gaseous GeH3Cl⁻ (doublet, anion of: chlorogermane) was studied in ωB97X-D3(BJ), where its zero-point energy equals 0.567 eV, its lowest harmonic wavenumber equals 152 cm-1 and its highest harmonic wavenumber equals 2036 cm-1.

The reaction Nb-O + H2O → Nb-OH + H-O of one molecule with one Nb-O bond in a-Nb₂O₅ (single typical site: bond length 2 Å, Nb under attack with 6 O neighbors, departing O with 2 Nb neighbors and a bond angle of 163°) was studied in PBE0-D3(BJ) on r2SCAN+rVV10 geometries (remark: a learned potential made the glass; the attacked bond doesn't fully break), where its computed gap of the cell at Γ (at the transition state) equals 4.97 eV and its computed gap of the cell at Γ (in the product) equals 4.95 eV.

the Langmuir–Hinshelwood step cyclo[CCCH(O)CHCH](a) + O(a) → cyclo[CCCCH(O)CH](a) + OH(a) over Ru(10-15) was studied in harmonic transition-state theory on RPBE//rev-vdW-DF2, where its log10 of the forward rate constant in s⁻¹ (200 °C, per site at unit coverages) equals -2.8, its log10 of the forward rate constant in s⁻¹ (300 °C, per site at unit coverages) equals 0.1, its log10 of the forward rate constant in s⁻¹ (400 °C, per site at unit coverages) equals 2.1 and its log10 of the backward rate constant in s⁻¹ (300 °C, per site at unit coverages) equals 3.2.

Within r2SCAN+rVV10//rev-vdW-DF2, CH₃O(ads) on hex. MoSi₂(10-11) (Si-term.) (remark: the same calculation in rev-vdW-DF2 missed its lab check) is found to have a formation energy (against CH4(g), H2O(g) and H2(g)) of -0.24 eV.